Simulation summary

Formula; Space group; Case; Theory; ε_zz (z normal to the (0001) plane) [%]
Cu2ScYO4; P-3m1; (0001) biaxial strain, ε = -2.4%; r2SCAN; 1.444